Simulation summary

| Formula | Symmetry | System | experiment | Theory | Result |
|---|---|---|---|---|---|
| Ni3Pt4Cu | P4/mmm | +1% uniaxial strain along [001] | - | r²SCAN | DOS within ~0.2 eV of E_F 0.882 states/eV per atom; degree of spin polarisation around E_F -58.35 %; maximum spin magnetic moment on a single atom 1.013 Bohr magnetons |
| TiSi4C5 | R3m | - | - | MACE-MPA-0 (machine-learned potential) | bulk elastic modulus 201 GPa |
| Ag2SnSSe2 | Cmc21 | shear strain of +2.25% between the [010] and [100] directions | - | HSE06 | calculated direct band gap 0.956 eV; strain energy E_s 0.528 meV atom⁻¹; τ_shear 0.274 GPa |
| Nb2Si3C5 | I-4m2 | -2.4% (001) biaxial strain | - | r²SCAN | DOS within ~0.2 eV of E_F 0.249 states/eV per atom; strain energy E_s 16.04 meV atom⁻¹; mean biaxial stress (tension positive) -9.091 GPa |
| Pd2Al | I4/mcm | - | - | HSE06 | average volume per atom 14.8 Å^3/atom |
| ZrTiTe4 | P2/m | - | - | LDA | average volume per atom 26.2 Å^3/atom |
| Ca4SbAsBr2 | I-4m2 | - | - | r²SCAN | average volume per atom 30.0 Å^3/atom |
| Mg2SnCdSe4 | C2/m | -1.5% (010) biaxial strain | - | B3LYP | calculated bandgap 1.27 eV |
| Y3Sb2Se | Immm | - | - | PBEsol | average volume per atom 26.8 Å^3/atom |
| Li2HgBr4 | Fmm2 | - | - | r²SCAN | average volume per atom 29.3 Å^3/atom |
| Mo3S5Te | P3m1 | - | - | r²SCAN+rVV10 | enthalpy of formation -0.65 eV/atom |
| BeMgO2 | I-42d | - | - | TM | average volume per atom 9.1 Å^3/atom |
| HfAg | P4/nmm | - | - | rMS-RPBEl | DOS within ~0.2 eV of E_F 0.533 states/eV per atom; avg. Fermi velocity v_F 4.856 10⁵ m/s |
| Cd2Hg2S3Se | Pm | - | - | Stillinger-Weber (force field) | bulk elastic modulus 61 GPa |
| GeAs2Te4 | R-3m | - | a = 4.083, c = 40.38 Å (trigonal), density 6.26 g/cm³ (trigonal, X-ray density) | r²SCAN+rVV10 | unit-cell edge length a 4.089 Å; unit-cell edge length c 40.31 Å; mass density 6.255 g/cm³; mean NN distance 2.875 Å; minimum first-shell coordination distance d_min of Te 2.831 Å; longest Te bond length in the first coordination shell 3.001 Å |
| LuCu2Al3 | P6/mmm | - | - | r²SCAN | average volume per atom 16.0 Å^3/atom |